Calculated properties

| compound | space group | case | method | remark | result |
|---|---|---|---|---|---|
| bare GaAs(110) | - | etch step *AsH2 + *AsH → *As + AsH3(g) (AsH3 forming from AsH2 and a neighbouring AsH; once the site has reacted with 3 HF), 1.35 nm² cell | r²SCAN+rVV10 | the initial surface may have a lower form; the product's form varies between like surfaces; the reference surface relaxed to a lower form | ZPVE correction to the reaction energy with the products desorbed and separated -0.07 eV |
| As DB (backed by 2 Ga) near the Al₂O₃/GaAs(001) interface (As-terminated GaAs) | - | 0.7 Å into the GaAs from interface 1, the upper As-terminated (001) face of GaAs against Al2O3, total charge +1, reaction: As-H + H in a bond of the channel → bare As + H2 | DFT (r2SCAN) | one path at one site in one model; the bonds that change differ from those named; only one step of a longer route, starting from an intermediate; a lower spin state wasn't relaxed; not checked against measurements | activation energy for the reverse reaction, Ea,r 1.08 eV |
| RuTi | Pm3̄m | interstitial N (Nᵢ), most favorable position, N surrounded by 2 Ru and 4 Ti atoms, with respect to N in gaseous N₂ | RPBE on rescaled r²SCAN geometries | not checked against measurements | dissolution energy neglecting zero-point vibrations 0.19 eV; zero-point-corrected dissolution energy (zero-point term from r²SCAN) 0.22 eV |
| a-HfO₂ (6.7 F/nm²) | - | Si atom (in Cl3Si; bonded to 3 Cl, and to O of the surface) of reacted SiCl4 (split into Cl3Si (on O) and Cl (on Hf)), coverage = 0.84/nm2 | r²SCAN ΔSCF on r²SCAN+rVV10 geometries | not checked against measurements; one small patch, and a learned potential made the glass; the surface is metastable, as it has a lower form; other products may be lower | Si 2p3/2 CLS relative to Si coordinated to 4 Cl in an isolated SiCl₄ molecule -1.18 eV; initial-state component of the Si 2p3/2 binding energy shift with respect to Si coordinated by 4 Cl atoms in gaseous SiCl₄ -0.19 eV; screening term in ΔEB(Si 2p3/2) relative to Si bound to 4 Cl in SiCl₄(g) -0.99 eV |
| fluorinated α-Al₂O₃(0001) with 15.3 bridging F per nm² | - | recoil ejection of O from the surface, θ = 25° from the outward normal, φ random over open azimuths, O with 4 O-Al surface bonds sitting 2.07 Å beneath the highest atom, 1.37 nm² cell, T = 0 K | DFT (r2SCAN) | - | mean length of its O-Al bonds to the surface before the kick 1.91 angstrom; Bader charge on the kicked O atom before the kick -1.66 e; mean Bader charge on the bonded Al neighbors before the kick 2.52 e |
| abstraction reaction Pt(CH₃)₂(CO)₂ + OH → Pt(CH₂)(CH₃)(CO)₂ + H₂O in the gas phase | - | - | ωB97X-D3(BJ) | - | change in entropy from reactants to products at 298 K and 1 bar 4.4 J/(mol K); ZPE contribution to the enthalpy of reaction -0.8 kJ mol⁻¹ |
| thermal ALD of MoSi2 on Mo/Si-terminated tetragonal MoSi2(110) from Mo(N(CH3)2)4, then SiH4 | - | doses: 10 Pa for 2 s then 100 Pa for 10 s, with 5 s purges | a mean-field microkinetic model on RPBE//rev-vdW-DF2 (worse than guessing on published processes) | this model missed its lab check; growth from the precursor alone may be false; the model has no sink for the precursor's carbon, so any that stays limits growth; saturation is unsure, as dense layers rebuild the surface; no growth of MoSi2; that may be false, as this functional puts deposition too far uphill | net Mo gain per ALD cycle at a substrate temperature of 100 °C 0.00 atoms/nm²; net Si gain per ALD cycle at a substrate temperature of 100 °C 0.00 atoms/nm²; net Mo gain per ALD cycle at a substrate temperature of 200 °C 0.00 atoms/nm²; net Si gain per ALD cycle at a substrate temperature of 200 °C 0.00 atoms/nm²; net Mo gain per ALD cycle at a substrate temperature of 300 °C 0.00 atoms/nm²; net Si gain per ALD cycle at a substrate temperature of 300 °C 0.00 atoms/nm² |
| HfSiO₄ | I4₁/amd | complex of substitutional F on the O site and substitutional N on the O site (FO–NO), charge +1, spin 1/2, about Cs symmetry, nucleus: Hf with 6 O at 2.03 to 2.23 Å, 1 N at 2.28 Å and 1 F at 2.31 Å, 2.28 Å from the atom with the most spin | PBEsol on HSE06 geometries | - | integrated spin magnetization in the atom's Voronoi volume -0.011 electrons |
| one Nb adatom on unpassivated Si(100) with buckled Si–Si dimers in a p(2×2) arrangement | - | - | DFT-PBEsol | the same calculation in r2SCAN+rVV10 missed its lab check on barriers; assumes that the spin changes freely along the path | adatom migration barrier for hopping in the most favorable direction 2.199 eV |
| cation-deficient wurtzite Al₀.₇₅Sc₀.₂₅N with 2.08% of cation sites vacant to compensate O on 6.25% of anion sites | - | (0001)-oriented film at -3% epitaxial strain, biaxial, one Al₃₅Sc₁₂N₄₅O₃ special quasirandom structure, uniform switching through the hexagonal layered (h-BN-type) phase | r²SCAN+rVV10 | - | cell volume per cation at the saddle point 19.71 Å³; transition-state c/a ratio 1.492; calculated band gap (at the transition state) 2.41 eV |
| non-crystalline In–Ga–Zn oxide with [In]:[Ga]:[Zn] = 1:3:6 | - | O atom (of those within 4 Å) whose 1s level changes most at an O vacancy (charge +2) | DFT (r2SCAN) | such values missed their lab check; a learned potential made the glass; some sites aren't minima in HSE06; most sites include a lasting rearrangement of the glass | ¹⁷O C_Q magnitude (mean of the 3 sites with 1 Ga and 2 Zn neighbors) 4.35 MHz; ¹⁷O C_Q magnitude (mean of the 6 sites with 1 Ga and 3 Zn neighbors) 2.52 MHz; size of the quadrupole coupling C_Q of ¹⁷O, mean over the 4 sites where it's bonded to 1 In, 1 Ga and 1 Zn 4.68 MHz; size of the quadrupole coupling C_Q of ¹⁷O, mean over the 7 sites where it's bonded to 1 In, 1 Ga and 2 Zn 2.61 MHz; ¹⁷O C_Q magnitude (mean of the 3 sites with 1 In and 3 Zn neighbors) 2.15 MHz; size of the quadrupole coupling C_Q of ¹⁷O, mean over the 3 sites where it's bonded to 4 Zn 2.50 MHz |
| clean β-Si₃N₄(0001) slab | - | C atom (bonded to H, 2 C and Mg) of adsorbed MgCp2 (with a ligand detached from its metal), coverage = 0.67/nm2 | r²SCAN+rVV10 | the surface is metastable, as it has a lower form; partly dissociated, with a bond stretched by over 18%; at best metastable, as a reacted form is lower | d(C–H) 1.08 angstrom; smallest bonded C–C distance 1.36 angstrom; max. C-C bond distance 1.48 angstrom; d(C–Mg) 2.50 angstrom; height relative to the topmost heavy atom of the surface before adsorption 2.3 angstrom |